Compound, Case, Functional, Remark, Result
a-GaZnO (Ga:Zn = 2:1), H on metal at interstitial H (charge -1), DFT-r2SCAN, "such values missed their lab check, which had only other elements; a learned potential made the glass; some sites include a lasting rearrangement of the glass; most sites probably have a lower form", "mean abs(C_Q) for ²H over 32 sites 0.070 MHz; minimum magnitude of the ²H quadrupolar coupling constant C_Q over 32 sites 0.043 MHz; maximum magnitude of the ²H quadrupolar coupling constant C_Q over 32 sites 0.088 MHz; standard deviation (1σ) of the magnitude of the ²H quadrupolar coupling constant C_Q over 32 sites 0.012 MHz; size of the quadrupole coupling C_Q of ²H, mean over the 10 sites where it's bonded to 1 Ga 0.074 MHz; size of the quadrupole coupling C_Q of ²H, mean over the 5 sites where it's bonded to 2 Ga 0.075 MHz"
a-GaZnO (Ga:Zn = 1:1), H on metal at an O vacancy holding one H (charge -1; with two electrons trapped on metals), LAK on r2SCAN geometries, "such values missed their lab check, which had only other elements; a learned potential made the glass; some sites may ionize in a larger cell; some sites aren't minima in HSE06; some sites include a lasting rearrangement of the glass", "mean abs(C_Q) for ²H over 27 sites 0.073 MHz; minimum magnitude of the ²H quadrupolar coupling constant C_Q over 27 sites 0.046 MHz; maximum magnitude of the ²H quadrupolar coupling constant C_Q over 27 sites 0.093 MHz; standard deviation (1σ) of the magnitude of the ²H quadrupolar coupling constant C_Q over 27 sites 0.012 MHz; size of the quadrupole coupling C_Q of ²H, mean over the 3 sites where it's bonded to 1 Ga 0.081 MHz; size of the quadrupole coupling C_Q of ²H, mean over the 4 sites where it's bonded to 2 Ga 0.084 MHz"
non-crystalline In–Ga–Zn oxide with [In]:[Ga]:[Zn] = 3:1:2, H on metal at interstitial H (charge -1), LAK on r2SCAN geometries, "such values missed their lab check, which had only other elements; a learned potential made the glass; some sites aren't minima in HSE06; some sites include a lasting rearrangement of the glass; most sites probably have a lower form", "mean abs(C_Q) for ²H over 28 sites 0.059 MHz; minimum magnitude of the ²H quadrupolar coupling constant C_Q over 28 sites 0.027 MHz; maximum magnitude of the ²H quadrupolar coupling constant C_Q over 28 sites 0.082 MHz; standard deviation (1σ) of the magnitude of the ²H quadrupolar coupling constant C_Q over 28 sites 0.014 MHz; size of the quadrupole coupling C_Q of ²H, mean over the 3 sites where it's bonded to 2 In 0.056 MHz"